## orthorhombic Ba3Li4P4 (space group Immm)
r²SCAN results
valence-band separation Ev1 − Ev2: 0.10 eV

## SrRh2O4 (space group Pnma)
r²SCAN results
valence-band separation Ev1 − Ev2: 0.00 eV

## InGaThCl6 (space group P-31c)
r²SCAN+rVV10 results
valence-band separation Ev1 − Ev2: 0.00 eV

## erniggliite (SnTl2As2S6)
r²SCAN+rVV10 results
valence-band separation Ev1 − Ev2: 0.00 eV

## Cs2KBP2 (space group C2/m)
r²SCAN+rVV10 results
valence-band separation Ev1 − Ev2: 0.00 eV

## cubic BiCoZr (space group F-43m)
r²SCAN results
valence-band separation Ev1 − Ev2: 0.00 eV

## trigonal SnBiAcO6 (space group P-31c)
r²SCAN results
valence-band separation Ev1 − Ev2: 0.00 eV

## triclinic SnRb2Se2S (space group P-1)
r²SCAN+rVV10 results
valence-band separation Ev1 − Ev2: 0.00 eV

## Fr2LiPS4 (space group Fddd)
r²SCAN+rVV10 results
valence-band separation Ev1 − Ev2: 0.00 eV

## monoclinic C18H28N2O9 (space group C2)
r²SCAN+rVV10 results
valence-band separation Ev1 − Ev2: 0.01 eV

## Rb2SrV4O12 (space group P4/nbm)
r²SCAN results
valence-band separation Ev1 − Ev2: 0.00 eV

## SrHfTe3 (space group C2/m)
r²SCAN+rVV10 results
valence-band separation Ev1 − Ev2: 0.00 eV

## orthorhombic TiSrO3 (space group Imma)
r²SCAN results
valence-band separation Ev1 − Ev2: 0.00 eV

## hexagonal HoNdH2Cl4 (space group P-6m2)
r²SCAN+rVV10 results
valence-band separation Ev1 − Ev2: 0.38 eV

## triclinic ZrK4S4 (space group P-1)
r²SCAN+rVV10 results
valence-band separation Ev1 − Ev2: 0.00 eV

## C6H34B20N2O2 (space group P-1)
r²SCAN+rVV10 results
valence-band separation Ev1 − Ev2: 0.08 eV